compound  symmetry  theory  result
tetragonal Ni3Cu  P4/mmm  r2SCAN meta-GGA  average atomic basin volume of nickel from Bader analysis 10.7 Å3; average atomic basin volume of copper from Bader analysis 10.9 Å3
trigonal TaW2  P-3m1  r2SCAN meta-GGA  first-neighbor distance r(W–W) 2.76 Å; dNN(Ta–W) 2.78 Å
monoclinic ScAuZn11  C2/m  r2SCAN meta-GGA  bulk modulus B 102 GPa
tetragonal Hf2Rh2Sn  P4/mbm  r2SCAN meta-GGA  ratio of absorption cross-section to particle volume for a small sphere suspended in water at wavelengths of 400 to 700 nm 12 μm²/μm³; ratio of absorption cross-section to particle volume for a small sphere suspended in water at wavelengths of 700 to 1350 nm 4.6 μm²/μm³
monoclinic AsP2  C2/m  r2SCAN+rVV10  dip position in the reflection spectrum 750 nm; dip reflectivity R_dip 30 %
tetragonal YMg2Ag2  I4/mmm  r2SCAN meta-GGA  average atomic basin volume of yttrium from Bader analysis 18.5 Å3; average atomic basin volume of magnesium from Bader analysis 8.1 Å3; average atomic basin volume of silver from Bader analysis 38.0 Å3
orthorhombic C3H5CdNO2S  P212121  HSE06 hybrid DFT  calculated band gap 4.53 eV
rhombohedral Ba2MgGa  R3m  r2SCAN+rVV10  principal component of the electric field gradient at the magnesium site 2.98 ×10²¹ V/m²; electric field gradient asymmetry η at the magnesium nucleus 0.00; Mg quadrupolar coupling constant CQ (absolute value) 14.3 MHz; highest Mg NQR frequency 4.30 MHz; principal component of the electric field gradient at the gallium site 6.05 ×10²¹ V/m²; electric field gradient asymmetry η at the gallium nucleus 0.00
BaDyIO6  P312  r2SCAN meta-GGA  atomic volume 16.9 Å^3/atom
tetragonal Ca2Ni3IrSn4  P-4m2  r2SCAN meta-GGA  average atomic basin volume of calcium from Bader analysis 14.2 Å3; average atomic basin volume of nickel from Bader analysis 17.6 Å3; average atomic basin volume of iridium from Bader analysis 25.6 Å3; average atomic basin volume of tin from Bader analysis 23.3 Å3
monoclinic Bi5TiNbWO15  C2  r2SCAN shifted to the HSE06 gap  direct absorption edge (α = 1 μm⁻¹) 3.97 eV; calculated onset–gap separation (E_onset − E_gap) 0.86 eV; direct absorption edge (α = 10 μm⁻¹) 4.58 eV; 589 nm absorption coefficient due to k-conserving transitions 0.00 per μm; maximum theoretical PV efficiency for a 0.5-micrometer-thick absorber (direct absorption only) 0.3 %
Sr2GaRuO6  C2/m  HSE06 hybrid DFT  calculated minimum direct band gap 2.50 eV
Y2Sc4S9  P-3c1  HSE06 hybrid DFT  calculated minimum direct band gap 3.07 eV; calculated electronic band gap Eg with SOC included 2.85 eV
monoclinic Ag4Ni2F9  C2/c  r2SCAN+U  Ag 4d contribution to N(EF) in states per eV per Ag atom 1.20; Ni 3d contribution to N(EF) in states per eV per Ni atom 0.071; F 2p contribution to N(EF) in states per eV per F atom 0.23
cubic Sr3GeO5  P-43m  r2SCAN meta-GGA  Pugh's ductility index (B/G) 2.64; longitudinal speed of sound 5.42 km s⁻¹; transverse sound velocity 2.72 km s⁻¹; average sound speed v_avg 3.05 km s⁻¹; θ_Debye 356 K; κL,min 0.93 W m-1 K-1
hexagonal Ni2AsSe2  P63/mmc  r2SCAN+rVV10  CIE L* 80; CIELAB red-green coordinate a* 1; color parameter b* -3; C* 3